DFT results

With r²SCAN, we obtain for CuPd3Zr8 (#123) a C11 of 202 GPa, a C12 of 77.3 GPa, a C13 of 106 GPa, a C33 of 150 GPa, a C44 of 64.5 GPa and a C66 of 39.9 GPa. With r2SCAN+rVV10, we obtain for Rb2Pd4U6Se17 (P4/mnc) an energy above the convex hull of 0.0 meV per atom, an E_coh per atom of 4.76 eV/atom, a mass density of 7.32 g/cm^3 and an E_form (SOC) of -1.266 eV/atom. With r²SCAN, we obtain for La3Mg3IrIn2 (P-62m) a total magnetic moment per atom of 0.06 μB per atom. With r2SCAN+rVV10, we obtain for Ba3Sb2S7 (#15) a valence-band separation E_v1 − E_v2 of 0.00 eV. Calculations on AuCuBa2N (#11) with r2SCAN+rVV10 yield a distance between the nearest copper and nitrogen atoms of 1.85 Å, a distance between the nearest copper and gold atoms of 2.53 Å and a distance between the nearest barium and nitrogen atoms of 2.58 Å. Calculations on Ru2La10Br15 (#2) with r2SCAN+rVV10 yield a total magnetic moment per atom of 0.00 μB per atom. With r2SCAN+U shifted to the HSE06 gap, we obtain for Ni2Mn3VP6O24 (#1) a calculated absorption onset relative to the band gap of 0.20 eV, a photon energy hν at the 10 per micron onset of direct absorption of 2.49 eV, an α_direct at λ = 589 nm of 0.00 per μm and a photovoltaic efficiency limit of a 0.5 μm film from direct optical transitions of 13.7 %. With r²SCAN, we obtain for the 121Sb Mössbauer spectrum of LaCuSb (P-6m2) a δ(Sb) relative to InSb of 2.11 mm/s, a quadrupole coupling eQV_zz at the Sb site of 3.37 mm/s, an electric field gradient V_zz at Sb of -7.69 ×10²¹ V/m² and an EFG asymmetry (Sb) of 0.00. With r2SCAN+rVV10, we obtain for Am3PbI8 (#156) a formation energy from the elements of -1.39 eV/atom. With r2SCAN+rVV10 shifted to the HSE06 gap, we obtain for Cs2CaCdCl6 (Fm-3m) a long-wavelength limit of the optical refractive index n_∞ of 1.71, an electronic dielectric constant of 2.93, a n at 589 nm of 1.74, an Abbe's number of 44, a photon energy hν at the 1 per micron onset of direct absorption of 5.90 eV and a calculated absorption onset relative to the band gap of 0.28 eV. Calculations on Sc2ZrNi4Ge4 (Immm) with r²SCAN yield an average volume per atom of 14.9 Å^3/atom. With r2SCAN+rVV10, we obtain for the 119Sn Mössbauer spectrum of SrSnCl4 (I-4m2) a δ(Sn) relative to CaSnO3 or SnO2 of 4.30 mm/s, a tin quadrupole splitting Δ of 0.08 mm/s, an electric field gradient V_zz at Sn of -0.93 ×10²¹ V/m² and an EFG asymmetry (Sn) of 0.00. With r²SCAN, we obtain for MgPdAu6 (P-6m2) an interband imaginary permittivity ε″ at 3 eV of 8.2 and an interband imaginary permittivity ε″ at 5 eV of 4.7. With r²SCAN, we obtain for Ir9Ta2Hf (#123) a distance between the nearest tantalum and iridium atoms of 2.72 Å, a nearest-neighbour spacing d(Ir–Ir) of 2.74 Å and a distance between the nearest hafnium and iridium atoms of 2.77 Å. Calculations on Pt3Th7 (#186) with r²SCAN yield a bulk modulus K of 83 GPa. Calculations on WCr4F12 (#139) with r2SCAN+U yield a C11 of 76.4 GPa, a C12 of 68.1 GPa, a C13 of 24.3 GPa, a C33 of 182 GPa, a C44 of 28.9 GPa and a C66 of 42.5 GPa. With r²SCAN, we obtain for MoNi5Cu2 (I4/mmm) a bulk modulus K of 216 GPa. Calculations on NiTi6S2 (#189) with r²SCAN yield a C11 of 280 GPa, a C12 of 102 GPa, a C13 of 96.6 GPa, a C33 of 255 GPa and a C44 of 94.3 GPa. With r2SCAN+rVV10, we obtain for CrBa2Se4 (#62) a Bader partial charge averaged over Ba sites of 1.48 e, a Bader partial charge averaged over Cr sites of 1.17 e and a Bader partial charge averaged over Se sites of -1.03 e. Calculations on Pb2PoI2 (#166) with r2SCAN+rVV10 shifted to the HSE06 gap yield a calculated absorption onset relative to the band gap of 0.39 eV, a photon energy hν at the 10 per micron onset of direct absorption of 2.44 eV, an α_direct at λ = 589 nm of 1.0 per μm and a photovoltaic efficiency limit of a 0.5 μm film from direct optical transitions of 19.3 %. Calculations on Fe2CaSi2 (#139) with r²SCAN (remark: With all its spins parallel, the crystal lies 7.2 meV per spin above this order in r2SCAN, which is far more than in the model. So its spins don't follow the model, and none of these values can be relied on) yield an average iron spin moment with its induced spin polarisation included of 2.23 Bohr magnetons. With r²SCAN, we obtain for Ir2Ni4NbTa (#38) a Ta 5d contribution to N(E_F) in states per eV per Ta atom of 0.22, a Nb 4d contribution to N(E_F) in states per eV per Nb atom of 0.30, a Ni 3d contribution to N(E_F) in states per eV per Ni atom of 0.31 and an Ir 5d contribution to N(E_F) in states per eV per Ir atom of 0.21. Calculations on Rh2La5Ge (#140) with r²SCAN (remark: elastically unstable) yield a C11 of 76.4 GPa, a C12 of 54.5 GPa, a C13 of 37.4 GPa, a C33 of 70.2 GPa, a C44 of -7.7 GPa and a C66 of 15.5 GPa. Calculations on NdK2P5O15 (#9) with r²SCAN yield a shear modulus μ of 27.8 GPa, a Young's modulus (Y) of 70.8 GPa, a Poisson's ratio of 0.27, a mass density of 3.16 g/cm^3, a bulk modulus −V(∂P/∂V) of 51.8 GPa and a Ranganathan–Ostoja-Starzewski anisotropy index of 0.23.